CoGeMn2 (F-43m), cobalt-site bismuth, 1 in 8; DFT (PBEsol) (remark: doubtful); substitution energy: 5.58 eV
B2MnRh5Sc2 (P4/mbm), manganese-site cobalt, 1 in 4; DFT (PBEsol) (remark: not the ground state); substitution energy: 0.69 eV
ZrRu2Sn (Fm-3m), Si substituting for Sn, 1 in 8; SevenNet-l3i5 (machine-learned potential); substitution energy: -0.05 eV
Ag3In3Ni4 (P-3m1), indium-site lead (11-fold site), 1 in 9; DFT-LDA (remark: doubtful: it includes the strain energy of another functional's geometry); substitution energy: 0.43 eV
ordered Ba0.5Ca0.5Te2 (P4/nbm), calcium-site strontium, 1 in 8; r2SCAN meta-GGA; substitution energy: -0.32 eV
skutterudite Ru4Sb12Sr, antimony-site bismuth, 1 in 24; r2SCAN meta-GGA; substitution energy: 0.47 eV
GaIr2 (P2/m), iridium-site rhodium (next to 6 Ga and 7 Ir), 1 in 16; r2SCAN meta-GGA; substitution energy: -0.47 eV
La2CuO4 (Cmce), K substituting for La, 1 in 8; DFT (PBEsol); substitution energy: 5.23 eV
OY3Zr (R-3m), zirconium-site hafnium, 1 in 7; DFT (PBEsol); substitution energy: 0.17 eV
LaNiSiN (P4/nmm), C substituting for N, 1 in 8; SCAN+rVV10 (remark: doubtful: it includes the strain energy of another functional's geometry); substitution energy: 2.87 eV
Mg3Nb6O11 (P-3m1), magnesium-site beryllium (4-fold site), 1 in 9; MACE-MPA-0 (machine-learned potential); substitution energy: 1.27 eV
CuInS5Zn3 (P1), indium-site silicon (site 1 of 2), 1 in 4; r2SCAN+D3(BJ)-ATM; substitution energy: 2.03 eV
full-Heusler Co2FeGa, iron-site germanium, 1 in 8; r2SCAN meta-GGA; substitution energy: 0.80 eV
iron trigallide (P42/mnm), iron-site bismuth, 1 in 8; DFT (PBEsol) (remark: doubtful); substitution energy: 5.11 eV
Ta2CoSi2 (C2/m), Pt substituting for Co, 1 in 6; mBEEF (remark: doubtful: it includes the strain energy of another functional's geometry); substitution energy: 0.04 eV
Cr3C2 (Cmcm), V substituting for Cr (site 1 of 2), 1 in 18; BEEF-vdW (remark: doubtful: it includes the strain energy of another functional's geometry); substitution energy: -0.59 eV